When the reaction Hf(NEtMe)4 → Hf(NEtMe)3* + NEtMe* (dissociative adsorption) on bare α-Al2O3(0001) (1.37 nm² cell) is calculated with r2SCAN+rVV10 (remark: the saddle may be that of another motion), the d(Hf–O) at the TS (bond formed) is 2.29 angstrom, the d(N–Al) at the TS (bond formed) is 1.83 angstrom, the d(Hf–N) at the TS (bond cleaved) is 3.19 angstrom and the lower bound on the imaginary mode frequency at the first-order saddle point is 38 1/cm. When HCl-dosed SiO2 (101) surface (α-cristobalite, initially 4.9 ≡Si-OH per nm², all single silanols) after adsorption of 3.7 HCl per nm² (simulation cell with a 1.63 nm² cross-section parallel to the surface) is calculated with rev-vdW-DF2//r2SCAN+rVV10, the vacuum level offset between the modified and unmodified surfaces (modified minus unmodified), referenced to the bulk-like region of the slab is 1.00 eV. When the gas-phase dissociative electron attachment e⁻ + MoO2Cl2(py) → MoOCl2(py)⁻ + O (py: pyridine) is calculated with PBE0-D3(BJ)//ωB97X-D3(BJ) (remark: not checked against measurements), the 0 K thermochemical threshold energy is 3.66 eV. When an adsorbed H atom on the Rh(100) surface (most favorable site, 1.7 H atoms nm⁻²) is calculated with rev-vdW-DF2 (remark: this method missed its lab check on pure metals), the H binding energy on the surface relative to half a gas-phase H2 molecule (negative if exothermic) is -0.52 eV. When an S atom (bonded to H and C, and to 2 Mo of the surface) of intact adsorbed EtSH on Mo(110) with half a monolayer of O adsorbed at three-fold hollows in a (2×1) pattern (coverage = 0.89/nm2) is calculated with RPBE ΔSCF on r2SCAN+rVV10 geometries (remark: its lab check passed, but had no case like this; at best metastable, as a reacted form is lower), the BE(S 2p3/2) relative to the Fermi edge with single-line experimental calibration is 163.87 eV. When the 17 non-hydroxyl O atoms (those within 4 Å of the defect) at an O vacancy holding two H (charge +2; as one H on metal and a hydroxyl; the missing O was bonded to 4 In; nearest metals In at 1.9 Å, In at 2.2 Å, In at 2.3 Å, In at 2.5 Å and In at 3.7 Å) in In2O3 in the amorphous phase is calculated with r2SCAN (remark: not checked against measurements; a learned potential made the glass; without the cell's charged background, about 0.2 eV higher per unit of positive charge), the average defect-induced change in the initial-state O 1s binding energy of the same atoms is 0.16 eV. When initially bare Cu(110), after adsorbing 22.3 O per nm² (0.72 nm² cell) is calculated with r2SCAN+rVV10 (remark: a rebuilt layer, which a real surface needn't reach; r2SCAN+rVV10's magnetism here may be an artefact), the mean q_Bader(Cu) before modification, lifted surface Cu bonded to 2 added O atoms is 0.00 e, the ⟨q_Bader⟩ after modification, lifted surface Cu bonded to 2 added O is 0.72 e, the ⟨d_Cu–Cu⟩ of intact back bonds prior to surface modification (lifted surface Cu bearing 2 added O) is 2.488 angstrom and the Cu–Cu distance following modification, averaged over the intact back bonds of a lifted surface Cu carrying 2 added O is 2.641 angstrom. When the gas-phase reaction CH3C(CH3)2CH3 → CH3C(CH2)(CH3)CH3 + H is calculated with r2SCAN+rVV10//PBE0-D3(BJ) (remark: not checked against measurements), the reaction enthalpy at 298 K is 407.2 kJ mol⁻¹. When the first intermediate in the aqueous cleavage of the Si-O bond of Si(OH)3-OB(OH)3⁻ (a cluster model of borosilicate glass) by F⁻ (3 further explicit waters, etchant at 1 mol/L, associative path; at this point: adduct) is calculated with B3LYP-D4/C-PCM (remark: continuum solvation is poor at so high a charge), the Si(central)–O(leaving) bond length is 1.630 angstrom, the d(Si–F) of the new bond is 1.884 angstrom and the ∠(new bond, bond to LG) is 90 °. When H2 adsorbed on a full inhibitor layer of acetylacetone (enol) (bound by Hacac + NH2* → C5H7O2* + NH3; 3.4 per nm²) on a-Si3N4 surface bearing 4.3 NH2 groups and 4.3 NH groups per nm² (cell footprint 1.16 nm²) is calculated with r2SCAN+rVV10 (remark: this method missed its lab check on layers' densities and losses; one patch of a glass that a learned potential made; the slab has a lower form), the molecular adsorption energy (negative if bound) is -0.07 eV. When the reaction O-H* + Ru(dmpd)2 → O-Ru(dmpd)* + Hdmpd (Ru(dmpd)2 = bis(2,4-dimethylpentadienyl)ruthenium) on hydroxylated monoclinic ZrO2(-111), with 4.5 bridging OH per nm² (1.33 nm² cell) is calculated with r2SCAN+rVV10, the q_Bader of the reacting O atom at the transition state is -1.26 e, the q_Bader of the reacting H atom at the transition state is 0.13 e and the q_Bader of the reacting Ru atom at the transition state is 0.84 e. When the gas-phase reaction Sn(NEtMe)4 + NH3 → Sn(NH2)(NEtMe)3 + HNEtMe is calculated with PBE0-D3(BJ) (remark: not checked against measurements), the reaction enthalpy at 298 K is -1.9 kJ mol⁻¹ and the entropy of reaction, ΔS_rxn (T = 298 K, P = 1 bar) is 38 J/(mol K). We ran ωB97M-V/SMD//B3LYP-D4 on the intermediate in the aqueous cleavage of the Si-O bond of Si(OSi(OH)3)(OH)2-OSi(OH)3 (a cluster model of SiO2) by H3PO4 (3 further explicit waters, etchant at 1 mol/L, associative path; at this point: adduct) and found that its Wiberg bond index (WBI) for the Si-O bond to the departing group is 0.66, its IAO-derived charge of the silicon center is 1.89 e and its IAO atomic charge on the departing O atom is -1.02 e. When gaseous MoSCl2 (name: dichlorosulfidomolybdenum) is calculated with r2SCAN-D4//ωB97X-D3(BJ) (remark: the singlet is spin-contaminated, so the true gap is probably about twice this), the electronic energy of the singlet state with respect to the triplet state is 0.22 eV. We ran r2SCAN on Sn on Hf's site next to a vacancy of O in monoclinic HfO2 [P21/c] (on the O site with 3 Hf neighbours at a mean 2.08 Å, net spin 1 μB at charge +1 and 0 μB at charge 0) (remark: one charge is never the lowest (negative U)) and found that its generalised configuration coordinate offset ΔQ between the +1 and 0 charge states is 4.83 amu^½ Å and its largest single-atom relaxation between charge states +1 and 0 is 0.39 angstrom. When the gas-phase dissociative ionization e⁻ + AlMeCl → AlCl + CH3⁺ + 2 e⁻ is calculated with B2GP-PLYP-D3(BJ)//ωB97X-D3(BJ) (remark: not checked against measurements), the 0 K thermochemical threshold energy is 11.21 eV. When solid In(OtBu)3(C2H7N) (C2H7N has SMILES CNC) (ordered P21/c representation of a disordered molecular crystal, 4-formula-unit primitive cell, hypothetically packed as in the analogous Ga compound) is calculated with rev-vdW-DF2 (remark: the real compound may be bridged, and far less volatile), the ρ_calc is 1.335 g/cm3 and the unit-cell length along the unique axis is 12.604 angstrom. We ran r2SCAN+rVV10 on free-standing Janus MoSSe ML (2H) containing Cl at one S site and found that its charge state with the lowest formation energy at midgap E_F is 1 e. When gaseous SiPh(OMe)2 (name: dimethoxo(phenyl)silicon) is calculated with ωB97M-V//ωB97X-D3(BJ), the positive-ion energy change on relaxing from the neutral's geometry is -1.50 eV and the E(anion, optimized) − E(anion, neutral geometry) is -0.76 eV. We ran scalar-relativistic r2SCAN on a two-atom system of uncharged As and Tl in free space (lowest-energy electronic state found) and found that its HOMO level at 0.35 Å separation is -3.55 eV, its HOMO level at 0.4 Å separation is -4.35 eV, its HOMO level at 0.45 Å separation is -3.60 eV, its HOMO level at 0.5 Å separation is -2.69 eV, its HOMO level at 0.6 Å separation is -2.75 eV and its HOMO level at 0.7 Å separation is -2.73 eV. We ran r2SCAN on a Zn atom (with a share of the trapped electrons; neighbours O at 2.00, 2.01 and 2.06 Å; nearest metal Ga at 2.56 Å; 1.79 Å from the defect) at an O vacancy (charge 0; the missing O was bonded to 1 Ga and 3 Zn; nearest metals Zn at 1.5 Å, Ga at 1.7 Å, Zn at 1.8 Å, Zn at 2.5 Å and Ga at 3.3 Å) in amorphous GaZnO_x (Ga/Zn = 1/1) (remark: a learned potential made the glass) and found that its number of s electrons gained within the atom's sphere on introducing the defect is 0.06. We ran HSE06 (partly with r2SCAN force constants) + T-matrix and Boltzmann transport on Sb replacing Zn in zinc oxide (ZnO) (+1 charge state, 1 × 10²⁰ defects per cm³, excluding phonon scattering by free carriers) (remark: the same calculation in r2SCAN missed its lab check on dopants that give free carriers; the defect's scattering is probably a little low) and found that its lattice thermal conductivity perpendicular to the c axis at 300 K is 22.4 W m⁻¹ K⁻¹ and its phonon thermal conductivity parallel to the c-axis at T = 300 K is 23.8 W m⁻¹ K⁻¹. When H3O⁺-assisted cleavage of the V–O bond by HF in water for the VO(OH)2-OVO(OH)2 cluster model of V2O5 (reactants plus 3 explicit H2O, preformed etchant complex conc. 1 M, incoming group attaches to the metal first) is calculated with B3LYP-D4/C-PCM (remark: this method missed its lab check; the metal has fewer neighbors than in many solids, so may react far more easily than its film; the metal may hold too few waters; ωB97M-V's barriers on metals are below measured ones; forms with a further bridge, which can be much lower, were left out), the Gibbs free energy increase at 25 °C between the two points that define the ωB97M-V barrier is 38.9 kJ mol⁻¹. We ran HSE06 ΔSCF on r2SCAN+rVV10 geometries on a surface In atom (bonded to 4 O, and to O of the adsorbate; 1.2 Å below the adsorbate-free surface's top heavy atom) beside intact adsorbed RuO4 on bare a-InGaZnO4 surface (coverage = 0.86/nm2) (remark: its lab check passed, but had no case like this; one small patch, and a learned potential made the glass) and found that its binding energy offset of the indium 3d5/2 photoemission peak from the substrate's own peak is 0.22 eV. We ran r2SCAN-D4//ωB97X-D3(BJ) on the gas-phase dissociative ionization e⁻ + AlCl3(AsH3) → AlCl2(AsH3) + Cl⁺ + 2 e⁻ (remark: not checked against measurements) and found that its 0 K thermochemical threshold energy is 18.08 eV. We ran r2SCAN+rVV10 on a Pt atom (in C9H15Pt; bonded to 8 C) of the adsorbed product of the step Pt(MeCp)Me3 → C9H15Pt* + H* (Pt(MeCp)Me3 dissociates at a C-H bond of the ring's methyl) on bare Ru(0001) (coverage 0.99 per nm²) (remark: the product may have lower forms) and found that its distance from Pt to its nearest bonded C neighbour is 2.04 angstrom, its longest Pt–C bond is 2.48 angstrom and its perpendicular height above the outermost heavy atom of the adsorbate-free substrate is 4.3 angstrom. We ran r2SCAN on a Zn atom (bonded to 3 O; to 4 O without the defect; 2.28 Å from the defect) at an O vacancy holding one H (charge +1; as H on metal; the missing O was bonded to 1 Ga and 2 Zn; nearest metals Zn at 1.9 Å, Ga at 1.9 Å, Zn at 2.3 Å, Zn at 3.5 Å and In at 3.6 Å) in amorphous oxide with a metal composition of In:Ga:Zn = 1:1:4 (remark: such values missed their lab check; a learned potential made the glass) and found that its electric quadrupole interaction constant C_Q(⁶⁷Zn) is 46.6 MHz and its η (EFG) is 0.35. When Zn-Ti co-doped wurtzite Al0.67Sc0.33N with 4.17% Zn and 4.17% Ti on the cation sites (stress-free, Al28Sc16Ti2Zn2N48 SQS supercell, one configuration) is calculated with r2SCAN+rVV10, the effective coordination number of Al is 4.0, the mean interatomic distance from Al to its bonded neighbors is 1.906 angstrom, the effective coordination number of Sc is 4.0, the mean interatomic distance from Sc to its bonded neighbors is 2.075 angstrom, the effective coordination number of Ti is 3.9 and the mean interatomic distance from Ti to its bonded neighbors is 1.936 angstrom. When the reaction Ge2H6(g) → GeH3* + GeH3* (dissociative adsorption; GeH3 goes to the Ge atom and GeH3 to the Si atom) at two neighbouring rebonded atoms at a step's foot (bare Si and bare Ge) on 2×1-reconstructed Si(001) with rebonded SB steps, otherwise H-terminated (cell cross-section 4.73 nm² parallel to the surface) is calculated with transition-state theory on HSE06-D3(BJ)//r2SCAN+rVV10 (remark: r2SCAN+rVV10 missed its lab check on barriers), the log10 r (r in s⁻¹ per free site), from the gas phase at 1 Torr and 400 °C is 3.2, the log10 r (r in s⁻¹ per free site), from the gas phase at 1 Torr and 600 °C is 2.8, the log10 r (r in s⁻¹ per free site), from the gas phase at 1 Torr and 800 °C is 2.7, the log10 r (r in s⁻¹ per free site), from the gas phase at 1 Torr and 1000 °C is 2.6, the log10(k/s⁻¹) from the adsorbed state at 400 °C is 8.4 and the log10(k/s⁻¹) from the adsorbed state at 600 °C is 9.3. When adsorbed atomic oxygen on the pristine α-MoO3(010) surface (adsorbate loading of 0.77 per nm²) is calculated with r2SCAN+rVV10 (remark: not checked against measurements), the ΔE_ads (negative means binding) is -2.08 eV and the adsorption energy per half O2 molecule consumed, free O2 as reference is 0.75 eV. We ran r2SCAN+rVV10 on calcium-doped cubic rocksalt Al0.67Sc0.33N (6.25% of cation sites) with a compensating nitrogen deficiency of 2.08% of the N sites (stress-free, Al29Sc16Ca3N47 SQS supercell, one configuration) (remark: not checked against measurements) and found that its lattice parameter a is 4.272 angstrom. When the gas-phase formation of BBr2OCH3 and HBr from BBr3 and CH3OH by protonolysis is calculated with r2SCAN-D4//ωB97X-D3(BJ), the enthalpy of reaction at 298 K is -79.8 kJ mol⁻¹.